DFT results

(2×1)-reconstructed Ge(100) surface with each dimer atom capped by a single Br, etch step (*Ge)2(*GeBr)GeBr + HBr(g) → (*Ge)(*GeBr)GeBr2 + *GeH (HBr breaking the Ge-Ge back bond), 1.28 nm² surface cell; r2SCAN+rVV10; length of the new germanium–bromine bond in the reaction product: 2.31 Å; length of the new germanium–hydrogen bond in the reaction product: 1.54 Å